Calculated properties

## CuAg3Nb4O12 in P1, triclinic
DFT (PBEsol) results
remark: doubtful
electron effective mass: 1.01 m_e

## ScAuZnAl in F-43m, (110) surface, 11.4 Å film
MGGAC results
computed band gap: 0.00 eV

## La2Rh3Zn in R-3m, rhombohedral
DFT (PBEsol) results
density of states within about 0.4 eV of the Fermi level: 0.492 states/eV per atom

## Ni6In2N in Fm-3m, cubic
PBEsol+DMFT results
largest lasting moment of a d shell in the paramagnet: 0.066 μB
largest instantaneous moment of a d shell: 1.024 μB

## Mg3Y3PtSi2 in P-62m, hexagonal, neutral Si self-interstitial, relative to the pure elements, supercell of 27 atoms
r2SCAN+D3(BJ) results
remark: doubtful: it includes the strain energy of another functional's geometry
formation energy: 2.04 eV

## Hf2MnPd9 in P4/mmm, tetragonal, neutral Pd vacancy (site 3 of 4), supercell of 24 atoms
DFT (PBEsol) results
density of states within about 0.4 eV of the Fermi level: 0.458 states/eV per atom
spin polarisation near the Fermi level: 15.51 %
net spin moment of the cell: 8.46 μB
largest spin moment on one atom: 4.045 μB

## AuSn, slab cut parallel to the (110) plane, ca. 15 Å thick, outermost gold exchanged for silver
DFT (PBEsol) results
density of states within about 0.2 eV of the Fermi level: 0.451 states/eV per atom

## Ta2Ru in I4/mmm, (001) surface, 19.3 Å film
vdW-DF2 results
work function: 4.55 eV

## Mn4CuS8 in F-43m, (001) surface, 9.2 Å film
WC results
remark: not the ground state
density of states within about 0.2 eV of the Fermi level: 0.379 states/eV per atom
spin polarisation near the Fermi level: 17.31 %
largest spin moment on one atom: 3.439 μB

## LaGa3(001) surface in C2/m, monoclinic, 13.9 Å thick
r2SCAN+SOC results
remark: doubtful: it includes the strain energy of another functional's geometry
surface energy: 1.01 J/m2

## GaAl2PSb2 in P3m1, trigonal, In on the Al site (next to 4 Sb), substituted fraction x = 1/18
N12 results
remark: doubtful: it includes the strain energy of another functional's geometry
substitution energy: 0.23 eV

## PtCu3 in Pm-3m, cubic, Ta on the Pt site, substituted fraction x = 1/8
r2SCAN-L results
density of states within about 0.4 eV of the Fermi level: 0.444 states/eV per atom

## Nb2V3Tl in Amm2, orthorhombic
PET-OMat-S (machine-learned potential) results
transverse speed of sound in a polycrystal: 2.179 km/s
elastic Debye temperature: 285.8 K

## La3Rh2CuIn3(10-10) surface in P-62m, hexagonal, 19.5 Å thick
vdW-DF2 results
remark: doubtful: it includes the strain energy of another functional's geometry
surface energy: 0.78 J/m2

## D024 TiPt3 in P6_3/mmc, hexagonal
optB88-vdW results
remark: doubtful: the average over energy may be far from the value at the Fermi level itself, and can even change the other way
density of states within about 0.4 eV of the Fermi level: 0.601 states/eV per atom

## Rb3RhF6 in P-3m1, trigonal
DFT (PBEsol) results
volume: 22.0 Å³/atom